Calculated properties

orthorhombic Sb2Se3, Mg(Sb), 4c Wyckoff site, 6 Se neighbors, mean distance 2.95 Å | HSE06 | d_min(Mg–Se), q = +1: 2.58 Å | displacement of Mg from the lattice site in charge state +1: 0.74 Å | d_min(Mg–Se), q = -1: 2.63 Å | displacement of Mg from the lattice site in charge state -1: 0.25 Å